Simulation summary

| compound | symmetry | system | functional | calculated band-gap energy [eV] |
|---|---|---|---|---|
| Sr2Ti2O5 | Pmmm | - | hybrid DFT (HSE06) | 0.00 |
| ScNiZnAl | #216 | - | WC | 0.00 |
| BaSeP$_{2}$O$_{8}$ | #12 | -4.5% (001) biaxial strain, out-of-plane dimension fixed | DFT (r2SCAN) | 3.24 |
| Li$_{4}$OBr$_{2}$ | #139 | biaxial ε$_{∥}$ = +2%, (110) plane | r2SCANh | 6.03 |
| La$_{2}$Ta$_{2}$C$_{3}$ | #12 | - | DFT-PBEsol | 0.00 |
| In4AlP2As3 | R3m | - | HSE06+D3(BJ) | 0.91 |
| ZrSnPt3Se10 | P3m1 | +1.6% biaxial strain in the (0001) plane, other dimensions held | HSE06+D3(BJ) | 0.00 |
| SnTeS$_{4}$ | #10 | - | GW (G0W0 from r2SCAN) | 1.37 |